Simulation summary

1. adsorbate-free Ir(111) surface, ordered monolayer of the phosphonic acid C6H2F5O3P (R-PO(OH)2 → RPO3H* + ½ H2, R = pentafluorophenyl), 2.62 molecules per nm², 1 per cell: r²SCAN+rVV10 on rev-vdW-DF2 geometries (remark: not checked against measurements; a thicker slab probably binds a little more strongly) average reaction energy per adsorbate (uncoated surface and gas as reference, negative = favourable) -1.79 eV
2. hydroxylated wurtzite ZnO(0001), with 5.6 bridging OH per nm², ordered monolayer of the aminosilane C12H29NSi (O-H* + R-SiMe2(NMe2) → O-SiMe2R* + HNMe2, R = octyl), 2.22 molecules per nm², 2 per cell: rev-vdW-DF2 (remark: not checked against measurements; the polar slab has an unscreened field) average reaction energy per adsorbate (uncoated surface and gas as reference, negative = favourable) -1.29 eV, area-normalized reaction energy with respect to the uncoated substrate and the vapor (negative values favorable) -2.9 eV/nm²
3. pristine anatase TiO₂(101), ordered monolayer of the alcohol C10H5F17O (R-OH → RO* + H*, R = 1H,1H,2H,2H-perfluorodecyl, H* on a surface anion), 2.58 molecules per nm², 1 per cell: BEEF-vdW on rev-vdW-DF2 geometries (remark: not checked against measurements; protons moved, so the layer isn't quite the equation's product) average reaction energy per adsorbate (uncoated surface and gas as reference, negative = favourable) -1.57 eV
4. adsorbate-free Ni(111) surface, ordered monolayer of the phosphonic acid C12H24F3O3P (R-PO(OH)2 → RPO3H* + ½ H2, R = 12,12,12-trifluorododecyl), 3.21 molecules per nm², 1 per cell: r²SCAN+rVV10 on rev-vdW-DF2 geometries (remark: not checked against measurements) average reaction energy per adsorbate (uncoated surface and gas as reference, negative = favourable) -2.82 eV, WF of the uncoated surface 5.02 eV
5. adsorbate-free Au(111) surface, ordered monolayer of the phosphonic acid C12H24F3O3P (R-PO(OH)2 → RPO3H* + ½ H2, R = 12,12,12-trifluorododecyl), 4.58 molecules per nm², 1 per cell: r²SCAN+rVV10 on rev-vdW-DF2 geometries (remark: not checked against measurements; without the herringbone reconstruction) average reaction energy per adsorbate (uncoated surface and gas as reference, negative = favourable) -1.64 eV, WF of the uncoated surface 5.25 eV
6. bare NiAl(110), ordered monolayer of the carboxylic acid C7H5F9O2 (R-COOH → RCOO* + ½ H2, R = 1H,1H,2H,2H-perfluorohexyl), 2.89 molecules per nm², 1 per cell: optB88-vdW on rev-vdW-DF2 geometries (remark: not checked against measurements) average reaction energy per adsorbate (uncoated surface and gas as reference, negative = favourable) -2.32 eV
7. adsorbate-free Al(111) surface, ordered monolayer of the carboxylic acid C7HF5O2 (R-COOH → RCOO* + ½ H2, R = pentafluorophenyl), 4.15 molecules per nm², 2 per cell: BEEF-vdW on rev-vdW-DF2 geometries (remark: not checked against measurements; a thicker slab binds a little more weakly) average reaction energy per adsorbate (uncoated surface and gas as reference, negative = favourable) -2.14 eV
8. adsorbate-free Pt(111) surface, ordered monolayer of the sulfonic acid C18H38O3S (R-SO3H → RSO3* + ½ H2, R = octadecyl), 5 molecules per nm², 1 per cell: r²SCAN+rVV10 on rev-vdW-DF2 geometries (remark: not checked against measurements; includes a rearrangement of the surface) average reaction energy per adsorbate (uncoated surface and gas as reference, negative = favourable) -2.10 eV